DD-r2SCAN + one-dimensional multiphonon theory with HSE06 coupling run on wurtzite GaN (P63mc), vacancy of Ga, net spin 2 μB at charge -1 and 1 μB at charge -2 (remark: from an extrapolated curve; such values missed their lab check badly, and real capture can be far faster) finished: direct multiphonon electron capture cross-section at room temperature, charge state -1 = 7.4e-23 cm²
B2GP-PLYP-D3(BJ)//ωB97X-D3(BJ) run on WH2⁻ + O dissociation channel of electron attachment to an isolated W(O)H2 molecule (remark: not checked against measurements) finished: 0 K thermochemical threshold energy = 7.19 eV
optB88-vdW//rev-vdW-DF2 run on an adlayer of NH on Mo(111), 1.2 nm² cell finished: adsorbate formation energy averaged over the layer, 0.8 nm⁻², with chemical potentials set by NH3(g) and H2(g) = -0.93 eV, adsorbate formation energy averaged over the layer, 3.3 nm⁻², with chemical potentials set by NH3(g) and H2(g) = -1.05 eV, adsorbate formation energy averaged over the layer, 5.8 nm⁻², with chemical potentials set by NH3(g) and H2(g) = -0.94 eV, adsorbate formation energy averaged over the layer, 7.5 nm⁻², with chemical potentials set by NH3(g) and H2(g) = -0.89 eV
HSE run on F-decorated O vacancy near the interface of amorphous HfO2 on amorphous In3GaZn2O8, depth in a-HfO2 = 2.0 Å, relative to interface 1 (remark: one site in one model; shallow levels aren't counted) finished: only stable charge state within the gap of amorphous In3GaZn2O8 = 1 e
GGA-PBEsol run on NbOsTe4 (Pmn2_1, orthorhombic), relaxed using the r2SCAN functional, a the shortest axis and c the longest (remark: without dispersion, so weakly bound layers or chains may lie too far apart) finished: Sharvin conductance per unit area through the (001) plane = 0.0611 ×10¹⁵ S/m², Sharvin conductance per unit area through the (100) plane = 0.201 ×10¹⁵ S/m², Sharvin conductance per unit area through the (010) plane = 0.0872 ×10¹⁵ S/m², Sharvin conductance per unit area through the (110) plane = 0.194 ×10¹⁵ S/m², Sharvin conductance per unit area through the (101) plane = 0.194 ×10¹⁵ S/m², Sharvin conductance per unit area through the (011) plane = 0.0820 ×10¹⁵ S/m²
r²SCAN run on InGaZnO4 in a low-density amorphous state at 4.75 g/cm³, O atom (bonded to 1 In and 3 Zn; 3.75 Å from the defect) at interstitial H (charge +1; as a hydroxyl; nearest metals Zn at 2.4 Å, Zn at 2.4 Å, Ga at 2.7 Å, In at 2.9 Å and Zn at 3.4 Å) (remark: such values missed their lab check; a learned potential made the glass) finished: ¹⁷O quadrupolar coupling constant C_Q = -2.57 MHz, asymmetry parameter of the nuclear quadrupole interaction = 0.46
PBE0-D3(BJ) run on gas-phase reaction InEtCl2 → InCl2 + Et (remark: not checked against measurements) finished: bond dissociation energy at 298 K (as an enthalpy) = 232.0 kJ/mol, entropy of reaction at 298 K and 1 bar = 177 J/(mol K)
DLPNO-CCSD(T)/CBS//B3LYP-D4 plus ωB97M-V/SMD solvation run on the aqueous cleavage of the Si-Si bond of Si(SiH3)(OH)2-SiH3 (a cluster model of silicon) by NH3, 3 further explicit waters, etchant at 1 mol/L, associative path (remark: this method missed its lab check) finished: relative free energy of the product complex (PC) at 25 °C, with the sum of the isolated reactants set to zero = -55.0 kJ/mol
r²SCAN run on amorphous In-Ga-Zn oxide (In:Ga:Zn = 3:1:1), O atom (bonded to 3 In; 3.80 Å from the defect) at an O vacancy (charge +2; the missing O was bonded to 3 In; nearest metals In at 2.1 Å, In at 2.2 Å, In at 2.3 Å, In at 3.2 Å and In at 3.3 Å) (remark: such values missed their lab check; a learned potential made the glass) finished: ¹⁷O quadrupolar coupling constant C_Q = 5.48 MHz, asymmetry parameter of the nuclear quadrupole interaction = 0.44
r2SCAN on HSE06 geometries run on 4H-SiC (P63mc), interstitial C next to interstitial H, 4H polytype, charge 0, spin 1/2, about Cs symmetry, nucleus: C with 4 Si at 1.88 to 1.91 Å, 3.01 Å from the atom with the most spin, mean of 2 alike (remark: in a test radical the isotropic part was over 25% off the all-electron value) finished: ¹³C isotropic hyperfine parameter a_iso = 19.5 MHz, dipolar part of the ¹³C hyperfine interaction, (A∥ − A_iso)/2 = 1.86 MHz
DFT-LDA run on HfO2 in the tetragonal P42/nmc structure with Mn replacing 6.25% of the cations, charge-balanced by vacancies on 3.12% of the O sites, relaxed lattice parameters and positions (zero stress), one Hf30Mn2O62 SQS, no configurational averaging (remark: the same calculation in r2SCAN+rVV10 missed its lab check; the tetragonal cell is distorted, and is tetragonal only on average) finished: E − E_Pca2_1 = 9.9 meV per formula unit
scalar-relativistic r2SCAN run on isolated neutral Na–Cs atom pair, lowest state found, E(AB) − E(A) − E(B) (remark: not checked against measurements; the basis may hold a barely bound electron too tightly) finished: interaction energy ΔE_int at 0.35 Å = 3020.1 eV